DFT results

Compound; Space group; Case; Functional; Distance from S to its nearest atom (in the bulk, charge +2) [Å]; Löwdin charge of S (in the bulk, charge +2) [e]
hexagonal SiC; P6_3mc, no. 186; S substituting for C at the Si-core basal-plane 90° Shockley partial, 4H polytype, Burgers vector 1/3⟨1-100⟩, line along ⟨11-20⟩, glide plane (0001), core structure: glide set, with the single-period reconstruction, one defect per 12.3 Å of line; r2SCAN; 2.18; 0.00